First-principles data

Q: What does r2SCAN+U give for gamma-Ti3O5 (space group C2/c) (remark: the magnetic order is undecided)?
A: The net spin moment is 0.25 Bohr magnetons per atom.